Simulation summary

HfIr₂NiSi₄ (Pm), +0.8% biaxial strain in the (010) plane by MS2 → DOS within ~0.2 eV of EF 0.511 states/eV per atom
N₃TaW₂ (P6̄m2), -2% biaxial strain in the (0001) plane by DFT-PBEsol → DOS within ~0.2 eV of EF 0.410 states/eV per atom